crystal; space group; system; theory; remark; result
glassy ZnSnO3; -; reaction Sn-O + H2 → Sn-H + H-O of one molecule with one Sn-O bond, 1.96 Å reactive Sn–O bond, one picked for a low TS, attacked Sn: 5 O neighbours, leaving-group O: 2 Zn and 1 Sn neighbours at 104° and 124° to the bond, product state; r²SCAN+rVV10; "a learned potential made the glass; reducing the cations instead may be far more favourable; the attacked bond doesn't fully break"; "QTAIM charge of the attacked Sn center 2.34 e; atoms-in-molecules (AIM) net charge of the leaving oxygen -1.29 e; Bader charge on the attacking H atom of the molecule -0.37 e; Bader charge on the transferred H atom 0.65 e"
hydroxylated α-quartz SiO2(0001) (9.7 geminal silanols/nm²); -; etch step (*O)2SiF2 + HCl(g) + NH3(g) → (*O)SiClF2 + *OH + NH3(g) (HCl breaking the Si-O back bond, with NH3 as the proton's relay), cell area 1.44 nm²; HSE06-D3(BJ)//r²SCAN+rVV10 with a ωB97M-V cluster correction; "not checked against measurements; a proton is already shared or passed in the adsorbed state"; co-adsorption energy of the two reactant molecules (negative if bound) -1.45 eV
cleavage of SiH3Cl* into SiH2Cl* + H* on a tetragonal MoSi2(112) slab terminated by Si and pre-covered by 4.0 PF3 per nm²; -; supercell area of 1.24 nm²; harmonic transition-state theory on rev-vdW-DF2; "this method missed its lab check on clean surfaces' barriers; an adsorbed state may be short-lived; the layer has a lower arrangement that the search missed; the search may have missed a lower arrangement of the layer"; "log₁₀ of the forward rate constant k_f (s⁻¹) at 200 °C 6.6; log₁₀ of the forward rate constant k_f (s⁻¹) at 300 °C 7.4; log₁₀ of the forward rate constant k_f (s⁻¹) at 400 °C 8.0"
Si dangling bond back-bonded to three Si atoms near the Al2O3/Si(001) interface; -; 0.9 Å into the Si from interface 1, the upper (001) face of Si against Al2O3, total charge +1, reaction: Si-H → bare Si + H in a nearby bond; r²SCAN + harmonic transition-state theory; "one path at one site in one model; the products have a lower arrangement; only H's modes are counted; no tunnelling; the same calculation in HSE06 missed its lab check"; "deuterium kinetic isotope effect (k_H/k_D) for the backward reaction at 125 °C 2.2; deuterium kinetic isotope effect (k_H/k_D) for the backward reaction at 400 °C 1.7"
organosilicate glass (SiCOH) with CH3/Si = 1 (Si22C22O33H66 model); -; reaction Si-CH3 + H2S → Si-SH + CH4 of one molecule with one Si-CH3 bond, for one 1.84 Å Si–C bond selected for low transition-state energy, attacked Si coordinated by 3 O and 1 C, leaving C by 3 H and 1 Si, at 111°, 111° and 112° to the breaking bond; PBE0-D3(BJ) on r²SCAN+rVV10 geometries; the glass is a bond-switching model; "calculated zone-center band gap of the bare supercell before adding the molecule 7.60 eV; calculated E_g(Γ) of the cell in the reactant complex 7.05 eV; calculated Γ-point band gap of the cell at the transition state 5.95 eV; calculated zone-center band gap of the reacted supercell 6.90 eV"
RhF6 adsorbed on Rh(111) precovered with 9.9 Si per nm²; -; 1.01 nm² cell; r²SCAN+rVV10//rev-vdW-DF2; "the same calculation in rev-vdW-DF2 missed its lab check on clean surfaces; an adsorbed state may be short-lived; it may split as it lands; the energy of spin polarization is rev-vdW-DF2's; the slab's lower magnetic state isn't used"; change in adsorption energy relative to the clean surface (positive = weaker binding) -3.69 eV
In-Ga-Zn oxide (amorphous, 10:1:1 metal atomic ratio); -; O atom (neighbours In at 2.05 Å (which has 5 O), In at 2.07 Å (6 O), In at 2.12 Å (5 O)), quenched structure 5, no defects, broadening of 1 eV, energy axis shifted so the ZnO peak matches experiment; LAK with a full core hole on r²SCAN geometries; "such values missed their lab check; a learned potential made the glass"; "O K-edge absorption onset at a cross section of 0.25 Mb 531.66 eV; centroid energy of the O K-edge absorption spectrum between 528 and 548 eV 538.25 eV; energy position of peak 1 of 2 in the O K-edge X-ray absorption near-edge structure 533.5 eV; energy position of oxygen K-edge XANES peak 2 of 2 540.0 eV"
Re adatom on free-standing monolayer 2H-WS2; -; -; HSE; "the same atoms are lower as another defect; such sites, shapes and spins missed their lab check"; "total spin moment, charge state +1 6 μ_B; nearest-neighbour Re–S distance in charge state +1 2.70 Å; Re height above the top atomic layer in charge state +1 1.97 Å; Q_B(Re) at q = +1 0.70 e; total spin moment, charge state 0 3 μ_B; nearest-neighbour Re–S distance in charge state 0 2.23 Å"
amorphous SiBCN with 8% H (modelled as Si28B24N54C8H10); -; one Xe atom; PBE0-D3(BJ) on r²SCAN+rVV10 geometries; "not checked against measurements; the glass is a bond-switching model; in some cells what the saddle joins is unconfirmed, or a structure isn't fully relaxed, or the barrier is only a lower bound for its path, or one of the path's saddles is unconfirmed, so the barrier may be too low"; activation energy for permeation, from the gas phase to the top of the easiest path through the glass (median of 5 cells) 2.97 eV
Mo; Im-3m; ordered alloy with Ge on 1 of 16 Mo sites, neutral Mo15Ge cell of symmetry Pm-3m, in tension along [100], other stresses relaxed; r²SCAN; -; "d(Mo–Mo) (most elongated Mo–Mo bond, tensile strain ε = 0%) 3.169 Å; d(Mo–Mo) (most elongated Mo–Mo bond, tensile strain ε = 1%) 3.203 Å; d(Mo–Mo) (most elongated Mo–Mo bond, tensile strain ε = 2.5%) 3.254 Å; d(Mo–Mo) (most elongated Mo–Mo bond, tensile strain ε = 5%) 3.339 Å; d(Mo–Mo) (most elongated Mo–Mo bond, tensile strain ε = 7.5%) 3.425 Å; d(Mo–Mo) (most elongated Mo–Mo bond, tensile strain ε = 10%) 3.509 Å"
amorphous In-Ga oxide (In:Ga = 3:1); -; "In atom (with a share of the trapped electrons; neighbours O at 2.13, 2.20, 2.21, 2.25 and 2.33 Å; nearest metal In at 3.02 Å; 2.36 Å from the defect) at an O vacancy holding one H (charge -1; as H on metal; the missing O was bonded to 4 In; nearest metals In at 1.7 Å, In at 2.3 Å, In at 2.4 Å, In at 2.7 Å and In at 3.2 Å)"; r²SCAN; "not checked against measurements; a learned potential made the glass; it may ionize in a larger cell; metals trap two of the electrons, and in HSE06 such forms are almost never as stable as charge +1; without the cell's charged background, about 0.2 eV higher per unit of positive charge; with the core hole its sign may differ"; "ΔE_B(In 1s, initial state) with respect to the pristine-film In average 0.23 eV; initial-state indium 1s core-electron binding energy minus that of the same atom without the defect 0.05 eV"
fluorinated anatase TiO2(101), with 5.2 terminal F and 5.2 bridging F per nm²; -; etch step *TiF2 + *O + HF(g) + H2O(g) → *TiF2-F + *O-H + H2O(g), where F is shared with Ti (HF splitting its H-F bond over TiF2 and O, with H2O as the proton's relay), 1.16 nm² cell; ωB97M-V//r²SCAN+rVV10; not checked against measurements; "co-adsorption energy of both molecules before reaction (negative if bound) -0.72 eV; reaction energy from the separated reactants to the separated products 0.60 eV"